monoclinic La₃Co₂Sn₇ in P2/m, No. 10, point defect Pt_Co, 1-in-4 replacement
functional: DFT (PBEsol)
lattice constant a: 4.607 Å
lattice constant b: 4.577 Å
lattice constant c: 13.96 Å
mean distance from the doped site to its 5 nearest neighbours: 2.635 Å
change in volume per atom: 1.527 %

orthorhombic InS in Pnnm, No. 58, point defect Zn_In, 1-in-16 replacement
functional: r2SCAN meta-GGA
lattice constant a: 4.556 Å
lattice constant b: 10.71 Å
lattice constant c: 3.958 Å
mean distance from the doped site to its 4 nearest neighbours: 2.481 Å
change in volume per atom: -2.667 %

orthorhombic IOF₃ in P2₁2₁2₁, No. 19
functional: r2SCAN+D3(BJ)
remark: doubtful
lattice constant a: 5.051 Å
lattice constant b: 5.421 Å

HfTiGe in P4/nmm
functional: r2SCAN meta-GGA
lattice constant a: 3.797 Å
lattice constant c: 7.347 Å